First-principles data

Q: What does r2SCAN+rVV10 give for tricarbonyl(2,3-dimethylbutadiene)ruthenium adsorbed on Mo(110), with half a layer of O in threefold hollows (2×1) (coverage 0.89 per nm², intact) (remark: not checked against measurements; at best metastable, as a reacted form is lower in r2SCAN+rVV10)?
A: The E_ads (negative for stable adsorption) is -1.68 eV.

Task: estimate the PBEsol + harmonic transition-state theory on rescaled r2SCAN geometries and vibrations result for P migration by the interstitial mechanism in CuAl2 (space group I4/mcm) (in the slowest direction, within the (001) plane) (remark: not checked against measurements; most of the impurity would be trapped at vacancies, so a measured diffusivity would be lower).
Answer: log10 of the diffusion coefficient in m²/s at 100 °C -23.5, log10 of the diffusion coefficient in m²/s at 400 °C -15.7, log10 of the diffusion coefficient in m²/s at 800 °C -12.0, apparent activation energy of the diffusion coefficient at 400 °C 1.30 eV and log₁₀[D₀/(m² s⁻¹)] at 400 °C -5.9

Task: estimate the r²SCAN result for the F_i-H_i associate in InGaZnO4 (space group P2/m) (no cation disorder, net spin moment per supercell 1 μB in charge state +1 and 0 μB in charge state 0) (remark: the same atoms are lower as another defect; one charge would lose its carrier to a band; the carrier changes its orbital on the way; such barriers missed their lab check, and real ones can be far lower).
Answer: classical barrier for electron capture at charge state +1 (configuration-coordinate diagram) 0.11 eV

Task: estimate the LDA on r2SCAN+rVV10 geometries result for a free-standing (111) film of 3 cation layers cut from monoclinic (P21/c) Hf0.5Zr0.5O2 (Hf and Zr in alternate planes, in-plane lattice relaxed, with areas as cut, bare) (remark: not checked against measurements).
Answer: surface energy (mean of both faces) 1.4 J m-2, energy difference E − Em (m: bulk monoclinic P21/c phase) 720.4 meV per cation and vacuum-level difference ΔE_vac between the two sides (absolute value) 0.00 eV